DFT results

Calculations on the band of the skeletal bend at CH bonded to two C (mixed with the C-C stretch of CH bonded to two C; skeletal bend at C bonded to two C and Si; the higher in wavenumber of 2 such; one mode per cell) at the reacting site after the step O-H* + SiPh(OMe)3 → O-SiPh(OMe)2* + MeOH on hydroxylated α-cristobalite SiO2(101) (single silanols, 4.9 OH/nm²) (A_cell = 1.6 nm²) with r2SCAN+rVV10 (remark: not checked against measurements; the product may have lower forms) yield an infrared intensity I_⊥ (per cell, field perpendicular to the surface plane) of 0.4 km/mol. Calculations on the band of the Si-H stretch of SiH bonded to three Si (one mode per cell) at the reacting site before the step O-H* + O-HfCl3* → (O)2HfCl2* + HCl (earlier: HfCl4 binds at O-H and loses Cl as HCl) on Si(100)-(2×1):H,OH (one of each per dimer, OH at the same end of every dimer in a row) (A_cell = 1.2 nm²) with rev-vdW-DF2 (remark: not checked against measurements) yield an infrared intensity I_⊥ (per cell, field perpendicular to the surface plane) of 6.6 km/mol.